Within RPBE//r²SCAN+rVV10, the etch step *ZrF5 + HCl(g) → *ZrF5-Cl + H (on 1 O) (HCl splitting its H-Cl bond) on fluorinated monoclinic ZrO2(-111), with 18.0 F per nm² (1.33 nm² cell) (remark: not checked against measurements; a lower path may exist; a surface atom is also pulled from its site; other bonds change too; the product isn't quite the equation's; the surface is metastable, as it has a lower form) is found to have a reverse barrier height of 0.73 eV.
Within HSE06-D3(BJ)//r²SCAN+rVV10 with a ωB97M-V cluster correction, the reaction SiH2CH3* + H* → SiH2* + CH4(g) (elimination from an adsorbed fragment; the group's CH3 leaves with the other site's H) at two bonded surface atoms (Si-SiH2CH3 and Si-H) on Si(110) with all other surface sites terminated by H (1.25 nm² cell) (remark: not checked against measurements; the path's product lies well above the lowest) is found to have a backward activation energy from the adsorbed product complex of 0.54 eV.
Within HSE06-D3(BJ)//r²SCAN+rVV10, the reaction SiHCl3(g) → SiHCl2* + Cl* (dissociative adsorption; SiHCl2 goes to the Si atom and Cl to the Ga atom) at the two atoms of one dimer (bare Si and bare Ga) on otherwise H-covered Si(001)-2×1 (2.36 nm² cell) (remark: r2SCAN+rVV10 missed its lab check on barriers; its electronic state is in doubt) is found to have an activation energy of the reverse reaction of 1.42 eV.
A Si dangling bond (backed by three Si, a model of the Pb1 centre) near the interface of Si4O5N2/Si(001) interface (1.0 Å into the Si from interface 2, total charge -1, reaction: Si-H → bare Si + H in a nearby bond) was studied in HISS (remark: one path at one site in one model; the products have a lower arrangement; a carrier stays in the bands, so the reacting atoms have another charge; the same calculation in HSE06 missed its lab check), where its reverse reaction barrier equals 0.46 eV and its reaction energy ΔEr (EFS − EIS) equals 2.29 eV.
an O vacancy near the interface of amorphous Al2O3 on amorphous In3GaZn2O8 (2.2 Å into the amorphous Al2O3 from interface 1, total charge +1, reaction: H in the O vacancy → the vacancy + H on a nearby anion) was studied in HISS (remark: one path at one site in one model; an end point may not be fully relaxed; more than one step, with one saddle converged; the products have a lower arrangement; not checked against measurements), where its reverse reaction barrier equals 2.76 eV.
oxygen atom at a regular site near the amorphous HfO2/amorphous InGaZn4O7 interface (3.1 Å into the amorphous HfO2 from interface 2, total charge +1, reaction: O-H → H on another O, sought towards the channel's middle) was studied in HSE06 (remark: one path at one site in one model; the products have a lower arrangement; not checked against measurements), where its reverse reaction barrier equals 0.26 eV and its reaction energy ΔEr (EFS − EIS) equals 0.16 eV.
Within HISS, a Si_3≡Si• centre near the interface of SiO2 on Si0.75Ge0.25(001) strained to Si (0.8 Å into the Si0.75Ge0.25 from interface 2, total charge 0, reaction: Si• + NH3 → Si-NH2 + H) (remark: one path at one site in one model; the bonds that change differ from those named; the released atom ends up bonded, not free; the products have a lower arrangement; not checked against measurements) is found to have a reverse reaction barrier of 0.92 eV and a reaction energy ΔEr (EFS − EIS) of 0.95 eV.
Within RPBE//r²SCAN+rVV10, the reaction O-AlMe2* + O → O-AlMe(CH2)* + OH (hydrogen abstraction by a radical; following O-H* + AlMe3 → O-AlMe2* + CH4; the grafted Al is bonded to one O and one OH of the surface) on α-cristobalite SiO2(101) with 4.9 single Si-OH groups per nm² (1.63 nm² cell) (remark: not checked against measurements; its electronic state is in doubt) is found to have a backward barrier from the adsorbed products of 0.17 eV and an overall barrier height, largest energy difference between any state and a later, higher one, counting desorption of 0.26 eV.
Within HSE06, a Ge dangling bond (backed by three Ge) near the interface of SiO2 on Ge(001) (0.7 Å into the Ge from interface 1, total charge +1, reaction: Ge-H + H on an anion → bare Ge + H2) (remark: one path at one site in one model; not checked against measurements) is found to have a reverse reaction barrier of 0.31 eV.
Within rev-vdW-DF2//r²SCAN+rVV10, the etch step (*N)2(*NH)Si(OH) + HF(g) → (*N)2(*NH)SiF + H2O(g) (HF replacing OH, with a neighbouring group of the surface as the proton's relay) on β-Si3N4(0001) (OH: 6.0 nm⁻², NH: 6.0 nm⁻²) (1.50 nm² cell) (remark: r2SCAN+rVV10 missed its lab check on barriers; a higher saddle may lie on the way; the saddle covers only a later part of the step; the saddle covers only part of the step; the surface is metastable, as it has a lower form) is found to have a backward barrier from the surface-bound products of 1.99 eV.
Within HISS, regular O site near the interface between amorphous InGaZnO4 and amorphous SiO2 on top of it, model 2 (1.7 Å into the amorphous SiO2 from interface 1, total charge +1, reaction: O-H → H on another O, sought towards the channel's middle) (remark: one path at one site in one model; not checked against measurements) is found to have a reverse reaction barrier of 1.30 eV.
Within HISS, V_N near the Si3N4/GaN interface on the polar faces of GaN (6.0 Å into the GaN from interface 2, the N face, (000-1), of GaN against Si3N4, total charge +2, reaction: H in the N vacancy → the vacancy + H on a nearby anion) (remark: one path at one site in one model; the products have a lower arrangement; not checked against measurements) is found to have a reverse reaction barrier of 1.04 eV and a reaction energy ΔEr (EFS − EIS) of 1.53 eV.